At the rVV10 level, Cl6Ge2Sr [C2/m, no. 12] shows a formation energy per atom of -1.6 eV/atom.

At the HSE06 level, Ca2Pb3Bi2O2 [P-4m2] shows a formation energy per atom of -0.9 eV/atom.

At the HSE06 level, V3InC2 [P63/mmc] shows a formation energy per atom of -0.5 eV/atom.

At the HSE06 level, MoV3 [Cmcm, no. 63] (remark: doubtful: it includes the strain energy of another functional's geometry) shows a formation energy per atom of -0.1 eV/atom.

At the r²SCAN+D3(BJ) level, AlAsBiIn [P2221, no. 17] (remark: doubtful: it includes the strain energy of another functional's geometry) shows a formation energy per atom of -0.2 eV/atom.

According to r2SCAN, AuCa3Sn2 [P4/mmm, no. 123] has a formation energy per atom of -0.7 eV/atom.

At the r²SCAN+SOC level, Ga4SbAsBi2 [I-4] shows a formation energy per atom of -0.1 eV/atom.

At the MS0 level, IrNiVW [Pmmm, no. 47] shows a formation energy per atom of -0.3 eV/atom.

At the PET-MAD-S 1.6 (machine-learned potential) level, Cs4Na4Po3Te [I4mm, no. 107] shows a formation energy per atom of -1.2 eV/atom.

According to HSE06, AgIn2LiSSe3 [P1, no. 1] has a formation energy per atom of -0.8 eV/atom.

At the PBEsol level, NaO6Pb2Sc [R3, no. 146] shows a formation energy per atom of -1.7 eV/atom.

At the r2SCAN level, Ag3Cl6Cu2Na [C2, no. 5] shows a formation energy per atom of -0.8 eV/atom.

According to r²SCAN+SOC, Nb2Rh4ZnHg [Cmmm] (remark: doubtful: it includes the strain energy of another functional's geometry) has a formation energy per atom of -0.5 eV/atom.

At the optPBE-vdW level, barium hexafluorostannate [R-3m, no. 166] shows a formation energy per atom of -3.2 eV/atom.

According to r2SCAN, Ga2Se2Te2Zn [C2, no. 5] has a formation energy per atom of -0.6 eV/atom.

According to r2SCAN, PbSe5Sn4 [I4/m, no. 87] has a formation energy per atom of -0.5 eV/atom.

At the r2SCAN level, Cu2GeSSe2 [Imm2, no. 44] shows a formation energy per atom of -0.3 eV/atom.

At the vdW-DF2 level, GeMnRhRu [F-43m, no. 216] shows a formation energy per atom of -0.2 eV/atom.

According to PBEsol, TiGe [P4/mmm] has a formation energy per atom of 0.0 eV/atom.

At the WC level, Cu3In3SiSe8 [P-4] (remark: doubtful: it includes the strain energy of another functional's geometry) shows a formation energy per atom of -0.4 eV/atom.

At the r2SCAN level, AuCdZr2 [P4mm, no. 99] shows a formation energy per atom of -0.4 eV/atom.

At the LDA level, H4PdSr [Immm, no. 71] shows a formation energy per atom of -0.5 eV/atom.

At the MACE-MPA-0 (machine-learned potential) level, MoIrSi [Imma] shows a formation energy per atom of -0.3 eV/atom.

At the BLYP level, GeNa2PbSe4 [Cm, no. 8] (remark: doubtful: it includes the strain energy of another functional's geometry) shows a formation energy per atom of -0.7 eV/atom.